Calculated properties

Crystal; Symmetry; Case; Functional; Theoretical Eg [eV]
(11-20) GePbCSn surface; R3m, #160; 8.1 Å slab; PBEsol; 0.28